Relaxed structures from a DFT study of As on Al's site at the As core of the 90° Shockley partial in AlAs (F-43m)

They can include metastable forms and reference structures, such as a clean host or a free molecule. Learned potentials proposed many of the starting structures, and made any amorphous part.

The defect in the dipole's cell (Al287As289, charge -1, net moment 1 μB), relaxed in r2SCAN:
576
Lattice="19.6482 -19.728 0.0167 22.0094 19.728 -0.0284 0 0 16.0645" pbc="T T T"
As 20.444 -16.858 0.016
Al 22.743 -16.033 0.017
As 22.636 -13.572 0.008
As 15.708 -13.533 0.009
Al 18.03 -12.721 0.011
As 10.993 -10.268 0.02
As 17.984 -10.259 0.007
Al 20.305 -9.447 0.004
As 20.329 -6.986 0.003
Al 29.494 -6.284 0.009
Al 8.607 -6.135 0.019
As 29.503 -3.859 -0.006
As 8.514 -3.678 0.021
As 36.219 -3.716 0.042
Al 3.812 -2.874 0.015
Al 18.2 -2.863 -0.002
Al 1.115 0.413 0.021
Al 7.935 0.397 0.041
As 21.206 2.877 -0.008
Al 30.71 3.542 0.027
Al 23.545 3.702 -0.008
Al 16.692 3.77 -0.003
As 30.691 6.052 0.036
As 16.755 6.214 0.005
As 23.646 6.163 -0.004
Al 19.051 7.016 -0.002
Al 25.983 6.962 0.005
Al 33.01 6.97 0
As 12.153 9.432 -0.011
As 26.006 9.431 0.001
As 19.061 9.469 0.006
Al 14.443 10.262 0.03
Al 21.365 10.286 -0.003
Al 28.335 10.254 0.012
As 21.316 12.746 -0.003
As 28.3 12.724 -0.003
Al 16.683 13.548 0.018
Al 23.627 13.561 -0.007
As 23.508 16.02 -0.015
Al 18.851 16.854 -0.004
As 3.448 -0.425 0.077
As 14.397 12.718 0.079
Al 31.732 -2.927 0.177
Al 13.974 0.621 0.25
As 31.377 -0.473 0.351
Al 11.652 0.607 1.362
As 12.252 -3.58 1.86
As 28.829 -0.616 1.929
As 34.923 -0.388 1.938
Al 24.378 0.408 1.931
As 10.976 2.934 1.922
As 16.993 -16.831 2.025
Al 19.306 -16.015 2.026
As 19.185 -13.557 2.02
As 26.075 -13.53 1.991
Al 14.531 -12.717 2.024
Al 21.494 -12.743 2.016
As 21.445 -10.286 2.011
As 28.343 -10.275 1.994
As 14.494 -10.246 2.015
Al 23.75 -9.467 2.01
Al 30.658 -9.504 2.01
Al 9.829 -9.412 2.034
Al 16.828 -9.428 2.018
As 30.637 -7.068 2.017
As 16.854 -6.964 2.02
As 23.758 -7.016 2.007
As 9.837 -6.917 2.024
Al 19.19 -6.152 2.013
Al 26.066 -6.226 2.003
Al 12.186 -6.064 1.954
As 26.122 -3.779 1.994
As 5.029 -3.683 2.031
As 19.318 -3.69 2.016
Al 28.422 -3.011 1.995
Al 21.658 -2.859 2
Al 14.694 -2.815 1.985
As 22.017 -0.411 1.983
Al 17.539 0.416 2.028
Al 39.344 0.444 1.989
As 4.237 2.863 2.005
As 17.773 2.878 2.003
As 24.722 2.86 1.983
Al 27.111 3.627 1.993
Al 20.078 3.71 2.003
Al 34.362 3.69 2.019
Al 6.5 3.75 1.965
Al 13.241 3.801 1.969
As 27.165 6.108 2.001
As 13.3 6.237 2.002
As 20.181 6.172 2.005
As 34.213 6.154 2.004
Al 29.516 6.908 2.04
Al 8.724 7.012 1.957
Al 15.603 7.01 2.01
Al 22.494 6.996 2.003
As 29.526 9.407 2.015
As 15.604 9.458 2.025
As 22.522 9.459 2.005
Al 17.899 10.278 2.012
Al 24.842 10.277 2.005
As 17.85 12.735 2.015
As 24.808 12.743 2.003
Al 20.145 13.559 2.005
Al 27.131 13.578 2.005
As 20.025 16.019 1.995
Al 22.318 16.847 1.991
As 22.007 19.305 1.992
Al 32.894 -6.167 2.103
Al 35.068 -2.887 2.051
Al 7.353 -2.801 2.063
As 15.266 -0.42 2.061
Al 4.652 0.417 2.061
As 32.04 2.767 2.056
As 32.796 -3.692 2.226
As 7.03 -0.351 2.183
As 32.534 0.286 2.337
As 11.793 -0.392 3.675
Al 11.195 -2.763 3.929
Al 27.784 0.329 3.924
As 20.454 -16.855 4.035
Al 22.755 -16.031 4.034
As 22.638 -13.574 4.025
As 15.71 -13.54 4.032
Al 24.936 -12.75 4.015
Al 18.031 -12.726 4.029
As 10.994 -10.284 4.035
As 17.987 -10.266 4.023
As 24.884 -10.301 4.015
Al 20.307 -9.452 4.02
Al 27.188 -9.502 4.006
Al 13.317 -9.4 4.017
As 27.172 -7.067 4.013
As 20.332 -6.992 4.017
As 13.331 -6.911 3.995
Al 29.484 -6.327 4.028
Al 22.647 -6.167 4.013
Al 15.69 -6.119 4.027
Al 8.679 -6.018 4.034
As 29.451 -3.921 4.011
As 15.791 -3.653 4.035
As 22.763 -3.708 4.008
As 36.255 -3.719 4.031
As 8.709 -3.501 4.041
Al 3.79 -2.883 4.03
Al 25.083 -2.888 4.002
Al 18.173 -2.847 4.02
As 3.453 -0.429 4.024
As 25.424 -0.441 3.957
As 38.26 -0.407 4.004
Al 1.135 0.418 4.013
Al 14.089 0.394 4.035
Al 20.91 0.423 4.018
Al 35.947 0.462 3.993
As 28.28 2.768 4.007
As 14.33 2.867 3.961
As 21.219 2.877 4.005
As 35.528 2.897 4.044
As 7.574 3.008 4
Al 16.626 3.698 4.001
Al 23.558 3.698 3.99
Al 37.847 3.73 4.016
Al 9.874 3.784 3.952
As 30.698 5.992 4.032
As 9.866 6.229 3.959
As 16.722 6.161 4.013
As 23.658 6.166 4.002
Al 33.006 6.95 4.018
Al 12.162 7.023 4.005
Al 19.026 6.985 4.01
Al 25.995 6.976 3.999
As 19.047 9.444 4.014
As 12.151 9.46 4.013
As 26.028 9.453 4.006
Al 14.45 10.261 4.028
Al 21.352 10.272 4.012
Al 28.362 10.293 4.011
As 21.307 12.732 4.011
As 28.36 12.786 4.006
Al 16.699 13.548 4.023
Al 23.616 13.551 4.008
As 23.492 16.011 4.001
Al 18.878 16.857 4.007
As 18.567 -0.404 4.075
Al 30.722 3.452 4.103
As 14.417 12.708 4.053
Al 31.612 -2.899 4.278
Al 8.05 0.608 4.276
As 31.012 -0.509 4.737
Al 10.371 0.6 5.386
As 28.8 -0.664 5.898
As 34.824 -0.455 5.937
As 10.989 2.933 5.937
Al 19.306 -16.021 6.049
As 19.182 -13.562 6.041
As 26.07 -13.532 6.038
Al 14.526 -12.716 6.037
Al 21.493 -12.746 6.035
As 21.443 -10.288 6.03
As 28.34 -10.282 6.016
As 14.494 -10.247 6.022
Al 23.749 -9.468 6.021
Al 30.648 -9.501 6.04
Al 9.829 -9.415 6.037
Al 16.827 -9.436 6.029
As 30.636 -7.067 6.047
As 16.859 -6.975 6.022
As 23.756 -7.017 6.024
As 9.836 -6.92 6.038
Al 19.193 -6.158 6.024
Al 26.064 -6.231 6.022
Al 12.182 -6.064 6.022
As 26.112 -3.789 6.024
As 5.004 -3.715 6.029
As 19.32 -3.7 6.018
As 12.241 -3.576 6.023
Al 28.416 -3.063 6.016
Al 21.657 -2.867 6.015
Al 35.109 -2.916 6.038
Al 7.317 -2.819 6.032
As 22.024 -0.42 6.014
Al 24.35 0.422 5.974
Al 39.378 0.433 6.011
As 4.226 2.867 6.032
As 17.748 2.875 6.014
As 24.704 2.872 5.999
Al 6.498 3.747 6.034
Al 13.274 3.73 5.978
Al 20.067 3.699 6.007
Al 27.075 3.665 5.98
As 27.153 6.135 6.006
As 13.296 6.183 5.997
As 20.174 6.164 6.016
As 34.212 6.165 6.029
Al 29.508 6.921 6.013
Al 8.723 7.002 5.979
Al 15.592 6.995 6.019
Al 22.491 6.985 6.009
As 15.597 9.447 6.032
As 22.516 9.449 6.017
As 29.522 9.416 6.014
Al 17.898 10.261 6.021
Al 24.838 10.263 6.013
As 17.857 12.715 6.019
As 24.796 12.727 6.013
Al 20.149 13.554 6.021
Al 27.118 13.556 6.008
As 20.034 16.014 6.015
Al 22.327 16.848 6.016
As 22.059 19.311 6.015
As 16.994 -16.843 6.056
Al 32.926 -6.259 6.091
As 32.881 -3.824 6.144
Al 14.653 -2.791 6.061
As 6.754 -0.418 6.107
Al 4.481 0.404 6.073
Al 17.37 0.427 6.067
Al 34.308 3.7 6.061
As 14.986 -0.345 6.182
As 31.997 2.796 6.162
Al 32.539 0.372 6.415
As 10.224 -0.41 7.684
Al 10.831 -2.791 7.938
Al 27.848 0.397 7.918
Al 35.941 0.388 7.925
As 15.69 -13.554 8.049
As 22.643 -13.567 8.044
Al 18.016 -12.733 8.047
Al 24.931 -12.707 8.033
As 17.977 -10.27 8.042
As 24.897 -10.259 8.031
Al 20.3 -9.452 8.038
Al 27.208 -9.465 8.023
Al 13.322 -9.428 8.033
As 13.359 -6.955 8.009
As 20.326 -6.99 8.037
As 27.218 -7.014 8.029
Al 22.645 -6.165 8.032
Al 8.605 -6.134 8.048
Al 15.708 -6.146 8.032
As 29.588 -3.776 8.043
As 36.259 -3.781 8.031
As 15.838 -3.689 8.026
As 22.76 -3.703 8.031
Al 18.195 -2.864 8.029
Al 25.081 -2.875 8.02
As 18.572 -0.421 8.02
As 25.481 -0.425 7.963
As 38.261 -0.43 8.007
Al 20.893 0.427 8.004
As 28.242 2.836 7.993
As 7.638 2.87 8.013
As 21.205 2.879 8.018
As 14.411 3.018 8.012
Al 23.543 3.703 8.007
Al 37.815 3.711 8.036
Al 9.891 3.762 7.951
Al 16.692 3.772 8.025
As 30.66 6.096 8.047
As 9.861 6.205 7.981
As 16.753 6.217 8.03
As 23.645 6.164 8.02
Al 12.166 6.981 8.007
Al 19.051 7.015 8.027
Al 25.982 6.966 8.018
Al 32.993 6.966 8.032
As 12.155 9.419 8.016
As 26.004 9.434 8.024
As 19.058 9.469 8.034
Al 14.451 10.233 8.049
Al 21.364 10.282 8.029
Al 28.334 10.252 8.024
As 21.314 12.741 8.032
As 28.299 12.722 8.02
Al 16.704 13.501 8.031
Al 23.627 13.556 8.027
As 23.509 16.015 8.025
Al 18.871 16.834 8.025
As 20.454 -16.859 8.059
Al 22.749 -16.028 8.054
As 10.988 -10.271 8.053
Al 29.53 -6.232 8.051
As 8.512 -3.677 8.052
Al 3.813 -2.878 8.053
As 3.459 -0.428 8.124
Al 1.13 0.412 8.083
Al 7.934 0.395 8.075
As 35.496 2.833 8.054
Al 30.643 3.609 8.084
As 14.415 12.678 8.086
Al 31.901 -3.021 8.223
Al 13.975 0.62 8.279
As 32.462 -0.623 8.729
Al 11.653 0.605 9.392
As 34.742 -0.607 9.826
As 12.251 -3.578 9.891
As 28.79 -0.489 9.948
As 26.073 -13.534 10.024
Al 21.493 -12.74 10.049
As 14.473 -10.279 10.047
As 21.45 -10.281 10.043
As 28.336 -10.288 10.026
Al 23.757 -9.454 10.041
Al 30.651 -9.536 10.037
Al 16.81 -9.448 10.05
As 30.635 -7.107 10.041
As 23.776 -6.998 10.037
Al 19.18 -6.16 10.045
Al 26.086 -6.194 10.031
Al 12.185 -6.062 9.985
As 19.306 -3.696 10.049
As 26.171 -3.734 10.023
Al 28.481 -2.951 10.03
Al 21.643 -2.861 10.033
Al 14.692 -2.813 10.016
As 21.985 -0.41 10.021
Al 24.33 0.424 9.97
Al 39.307 0.425 10.037
As 4.242 2.86 10.039
As 10.977 2.931 9.953
As 17.773 2.882 10.034
As 24.695 2.872 10.017
Al 34.199 3.578 10.045
Al 6.502 3.747 9.998
Al 20.08 3.712 10.035
Al 27.067 3.666 10.02
Al 13.243 3.796 10.001
As 27.147 6.138 10.032
As 34.154 6.078 10.032
As 13.302 6.231 10.033
As 20.181 6.175 10.038
Al 8.721 7.002 9.988
Al 15.605 7.003 10.043
Al 22.497 6.994 10.034
As 29.517 9.438 10.042
As 22.521 9.458 10.039
Al 17.9 10.268 10.048
Al 24.844 10.272 10.037
As 24.807 12.739 10.038
Al 20.144 13.551 10.043
Al 27.132 13.572 10.037
As 20.02 16.01 10.039
Al 22.314 16.843 10.031
As 21.984 19.299 10.038
As 16.994 -16.846 10.06
Al 19.305 -16.018 10.062
As 19.182 -13.56 10.052
Al 14.482 -12.762 10.054
Al 9.827 -9.403 10.062
As 16.844 -6.979 10.053
As 9.836 -6.91 10.054
Al 32.922 -6.31 10.142
As 5.03 -3.689 10.067
Al 35.127 -3.036 10.059
Al 7.354 -2.803 10.097
As 15.267 -0.419 10.092
Al 4.659 0.414 10.103
Al 17.539 0.42 10.058
As 31.764 2.77 10.137
Al 29.491 6.953 10.056
As 15.604 9.449 10.06
As 17.849 12.723 10.056
As 7.035 -0.354 10.219
As 32.873 -3.881 10.262
Al 31.028 0.401 10.413
As 11.796 -0.391 11.708
Al 27.684 0.39 11.922
Al 24.935 -12.751 12.046
As 24.882 -10.3 12.045
Al 20.3 -9.457 12.05
Al 27.185 -9.506 12.037
Al 13.315 -9.4 12.046
As 27.17 -7.069 12.04
As 20.33 -6.996 12.046
As 13.33 -6.91 12.025
Al 29.486 -6.357 12.044
Al 22.646 -6.167 12.041
As 29.469 -3.943 12.019
As 22.761 -3.707 12.034
Al 25.079 -2.886 12.024
Al 11.197 -2.762 11.961
As 25.374 -0.43 12.001
As 38.094 -0.419 11.993
Al 1.126 0.413 12.047
Al 35.699 0.407 11.977
As 28.218 2.818 12.049
As 14.332 2.868 11.996
As 21.215 2.88 12.042
As 35.466 2.86 12.032
As 7.575 3.004 12.032
Al 16.628 3.699 12.036
Al 23.552 3.705 12.036
Al 37.807 3.7 12.024
Al 9.875 3.777 11.984
As 9.865 6.221 11.99
As 23.657 6.17 12.041
Al 12.162 7.01 12.037
Al 19.026 6.986 12.047
Al 25.993 6.98 12.047
Al 32.995 6.964 12.04
As 12.151 9.443 12.043
As 26.027 9.456 12.045
Al 21.352 10.27 12.049
As 28.36 12.788 12.042
Al 23.615 13.548 12.044
As 23.489 16.007 12.039
Al 18.853 16.855 12.04
As 20.461 -16.858 12.063
Al 22.759 -16.03 12.064
As 15.685 -13.565 12.057
As 22.638 -13.574 12.055
Al 18.012 -12.741 12.057
As 10.991 -10.274 12.063
As 17.978 -10.278 12.053
Al 15.688 -6.12 12.058
Al 8.68 -6.017 12.068
As 15.787 -3.653 12.067
As 36.245 -3.749 12.107
As 8.711 -3.501 12.074
Al 3.788 -2.887 12.064
Al 18.168 -2.847 12.053
As 3.446 -0.433 12.058
As 18.558 -0.403 12.111
Al 14.091 0.395 12.069
Al 20.897 0.427 12.06
Al 30.621 3.629 12.121
As 30.653 6.109 12.087
As 16.723 6.162 12.051
As 19.044 9.447 12.056
Al 14.456 10.226 12.079
Al 28.359 10.298 12.052
As 14.425 12.662 12.127
As 21.303 12.731 12.051
Al 16.698 13.521 12.075
Al 31.679 -3.055 12.251
Al 8.055 0.605 12.31
As 31.141 -0.64 12.688
Al 10.375 0.6 13.421
As 28.858 -0.66 13.786
As 28.337 -10.29 14.045
As 14.495 -10.244 14.05
Al 26.065 -6.23 14.048
As 26.118 -3.779 14.037
As 19.321 -3.7 14.047
Al 28.432 -3.081 14.018
Al 21.658 -2.866 14.046
As 34.737 -0.447 14.042
Al 24.341 0.427 14.034
Al 39.298 0.423 14
As 10.99 2.933 13.972
As 24.698 2.875 14.049
Al 13.275 3.731 14.013
Al 20.067 3.7 14.047
As 13.296 6.184 14.034
As 34.21 6.18 14.047
Al 8.722 6.996 14.009
Al 22.492 6.986 14.05
As 24.798 12.726 14.049
Al 27.12 13.555 14.045
Al 22.314 16.852 14.045
As 22.004 19.312 14.023
As 16.985 -16.846 14.057
Al 19.301 -16.025 14.065
As 19.177 -13.565 14.065
As 26.069 -13.535 14.069
Al 14.527 -12.712 14.063
Al 21.489 -12.748 14.063
As 21.441 -10.289 14.06
Al 23.747 -9.468 14.051
Al 30.647 -9.514 14.066
Al 9.83 -9.41 14.073
Al 16.828 -9.434 14.059
As 30.627 -7.084 14.072
As 16.86 -6.974 14.052
As 23.756 -7.015 14.051
As 9.837 -6.918 14.072
Al 32.909 -6.257 14.141
Al 19.194 -6.158 14.054
Al 12.183 -6.062 14.054
As 5.006 -3.716 14.062
As 12.241 -3.575 14.056
Al 35.069 -2.91 14.098
Al 7.319 -2.819 14.065
Al 14.653 -2.79 14.095
As 6.755 -0.419 14.139
As 22.019 -0.419 14.053
Al 4.483 0.404 14.1
Al 17.368 0.427 14.105
As 31.975 2.849 14.097
As 4.227 2.865 14.063
As 17.748 2.875 14.05
Al 6.499 3.745 14.065
Al 27.068 3.664 14.061
Al 34.297 3.72 14.055
As 27.151 6.136 14.062
As 20.175 6.164 14.053
Al 29.497 6.947 14.097
Al 15.594 6.992 14.062
As 15.599 9.443 14.089
As 22.518 9.449 14.054
As 29.519 9.434 14.069
Al 17.895 10.268 14.067
Al 24.839 10.263 14.053
As 17.849 12.725 14.082
Al 20.142 13.562 14.058
As 20.016 16.025 14.052
As 32.841 -3.812 14.232
As 14.984 -0.344 14.218
Al 32.455 0.446 14.404
As 10.225 -0.41 15.718
As 13.362 -6.951 16.04
Al 25.09 -2.878 16.047
Al 10.832 -2.791 15.971
As 25.539 -0.436 15.974
As 38.241 -0.409 16.039
Al 27.958 0.332 15.966
Al 20.896 0.424 16.045
Al 35.938 0.471 15.961
As 28.298 2.788 16.035
As 7.638 2.872 16.046
As 35.527 2.904 16.043
As 14.411 3.019 16.048
Al 37.848 3.735 16.044
Al 9.892 3.766 15.985
As 9.862 6.21 16.014
Al 12.166 6.991 16.042
Al 24.925 -12.717 16.063
As 24.884 -10.273 16.062
Al 27.194 -9.487 16.053
Al 13.328 -9.423 16.063
As 27.186 -7.047 16.059
Al 22.648 -6.166 16.062
Al 15.711 -6.143 16.063
As 15.841 -3.687 16.058
As 22.766 -3.703 16.056
As 18.574 -0.421 16.055
